Simulation summary

4H-SiC, doped with 10^20.1 cm⁻³ Al, grown at 2200 °C with anion share 1; HSE06 defect energies in mass action; log10 of the holes per cm³: 19.06; supersaturation: -0.189 eV
tetragonal PdCaSi$_3$ (I4mm); r2SCAN; formation energy: -0.52 eV/atom
Ga$_2$In$_2$As$_3$P subjected to a strain of +0.5%; PBEsol; energy above the binaries: 36.4 meV per atom
KLa2CuTe4 (P2/m), element: Cu, temperature: 600, vacancies: 0; PET-MAD corrected by r2SCAN, by classical dynamics; activation energy of Cu's diffusion in the perfect crystal, in dynamics under a potential corrected by DFT: 0.41 eV
rhombohedral Ge$_3$Ir$_2$Te$_3$ (R-3); r2SCAN; volume: 22.8 Å³/atom
orthorhombic NiMg$_3$Si$_2$ (Pmn2$_1$); r2SCAN; volume: 16.4 Å³/atom
orthorhombic AlCaLi$_3$Te$_2$Se$_2$ (Pnma); r2SCAN+rVV10; density: 3.58 g/cm³; energy above competing phases: 45 meV/atom; cohesive energy: 3.69 eV/atom
triclinic Nb$_2$Ba$_5$O$_{10}$ (P1); r2SCAN; net magnetic moment: 0.00 μB/atom